DFT results

clean Cu2O(111) surface, ordered monolayer of the carboxylic acid C11H5F17O2 (R-COOH → RCOO* + H*, R = 1H,1H,2H,2H-perfluorodecyl, H* on a surface anion), 3.23 molecules/nm², 1 per cell
functional: BEEF-vdW on rev-vdW-DF2 geometries
remark: not checked against measurements; a non-stoichiometric surface may be more stable; includes a rearrangement of the surface
reaction energy per molecule relative to the uncoated surface and gas-phase molecules (negative = favorable): -2.25 eV

α-Al2O3 (R-3c), Ir on Al's site, charge 0
functional: r2SCAN meta-GGA
remark: such values missed their lab check
O 1s BE(defective) − BE(pristine), initial state only, 3-atom mean for the lower-valued of 2 kinds of site at 2.0 Å from the defect centre: 0.25 eV
initial-state O 1s core-level binding energy shift relative to the pristine crystal, averaged over 3 atoms at 2.0 Å from the defect center (higher value of 2 inequivalent site types at that distance): 0.61 eV
O 1s binding-energy shift from the defect-free crystal in the initial-state approximation (average of 3 atoms 3.2 Å from the defect center): 0.01 eV

MoOCl3 + CH3OH → MoO(CH3O)Cl2 + HCl (gas-phase protonolysis)
functional: collision-limit rate theory on ωB97M-V//ωB97X-D3(BJ)
remark: this method missed its lab check on rates; no saddle was found, and the real rate may be far lower
log10 of an upper bound on the high-pressure-limit rate coefficient in cm³ molecule⁻¹ s⁻¹ at 100 °C: -10.0
log10 of an upper bound on the high-pressure-limit rate coefficient in cm³ molecule⁻¹ s⁻¹ at 200 °C: -10.1
log10 of an upper bound on the high-pressure-limit rate coefficient in cm³ molecule⁻¹ s⁻¹ at 300 °C: -10.2
log10 of an upper bound on the high-pressure-limit rate coefficient in cm³ molecule⁻¹ s⁻¹ at 400 °C: -10.2

180° domain wall on the (110) plane in tetragonal BaTiO3, ε_xx = ε_yy = -2%, polar axis along z
functional: DFT (PBEsol)
remark: the same calculation in r2SCAN+rVV10 missed its lab check
width 2ξ of the hyperbolic-tangent domain wall profile: 3.1 Å

bimolecular surface reaction of Al(CH3)2 and MoO2Cl2 adsorbates to Al(CH3)2Cl and MoO2Cl adsorbates on the (111) face of molybdenum
functional: harmonic transition-state theory on optB88-vdW//rev-vdW-DF2
remark: the same calculation in rev-vdW-DF2 missed its lab check on barriers; a lower minimum lies just before the saddle
log10 of the forward rate constant in s⁻¹ at 200 °C, per site at unit coverages: 12.9
log10 of the forward rate constant in s⁻¹ at 300 °C, per site at unit coverages: 12.8
log10 of the forward rate constant in s⁻¹ at 400 °C, per site at unit coverages: 12.7

amorphous RuO2 film on Ru(0001) bearing 3.8 OH/nm² (model of the native oxide on Ru), acetylacetone (enol) adsorbed, A = 1.57 nm², P = 10 Pa
functional: transition-state theory on r2SCAN+rVV10
remark: not checked against measurements; one patch of a glass that a learned potential made
base-10 logarithm of the equilibrium fractional coverage of the intact adsorbate at 250 °C, without reactions: -1.9

initially bare Si0.5Ge0.5(100), with buckled dimers (p(2×2)), after adsorbing 4.9 F per nm², reaction HF(g) → F(surface) + 1/2 H2(g), 1.23 nm² supercell
functional: r2SCAN+rVV10
remark: this method missed its lab check on metals; a rebuilt layer, which a real surface needn't reach; one random arrangement of the alloy
mean reaction energy between zero coverage and this coverage: -1.68 eV

SnF4(001), reaction Sn* + 4 F* + HNMe2(g) → Sn vacancy + SnF3(NMe2)(g) + HF(g) at a top Sn atom (originally bonded to 6 F), 1.65 nm² cell
functional: rev-vdW-DF2//r2SCAN+rVV10
remark: r2SCAN+rVV10 missed its lab check on which materials etch
overall reaction energy, normalized per atom removed: 3.53 eV

amorphous InGaZnO4, O atom (neighbours Zn at 1.90 Å (which has 4 O), Zn at 2.01 Å (4 O), In at 2.09 Å (5 O), In at 2.12 Å (6 O); 3.67 Å from the defect) at an O vacancy holding one H (charge +1; as H on metal; the missing O was bonded to 2 Ga and 2 Zn; nearest metals Zn at 1.7 Å, Ga at 1.7 Å, Ga at 2.3 Å, Zn at 2.6 Å and Zn at 3.6 Å)
functional: r2SCAN ΔSCF
remark: not checked against measurements; a learned potential made the glass; without the cell's charged background, about 0.2 eV higher per unit of positive charge
O 1s core-level shift (CLS) from the mean O binding energy in the pristine film: -0.22 eV

the gas-phase dissociative electron attachment e⁻ + ScMe2(OH) → ScMe(OH) + CH3⁻
functional: CCSD(T)//ωB97X-D3(BJ)
remark: not checked against measurements
0 K thermochemical threshold energy: 2.98 eV

oxidation of the Ge–Ge bond in the germanium cluster model GeH(GeH3)(OH)–GeH3 by peracetic acid in aqueous solution, extra explicit H2O: 3, etchant: 1 mol/L, reaction type: multistep oxidation
functional: LC-ωPBE-D3(BJ)/SMD//B3LYP-D4
remark: this method missed its lab check; in ωB97M-V/SMD it lies below a neighboring minimum, so is no barrier from that side
Gibbs free energy of TS2 (2 H transfers) relative to the separated reactants at 25 °C: 75.6 kJ mol⁻¹

L21 Pd2ZrAl
functional: r2SCAN meta-GGA
remark: not checked against measurements; the lattice has imaginary phonons at 295 K in one or more functionals
total Fermi surface area, summed over both spins: 27.5 Å⁻²
Fermi velocity averaged over the Fermi surface: 4.87 ×10⁵ m/s
g(E_F), electronic density of states per atom at the Fermi level: 0.635 states/(eV atom)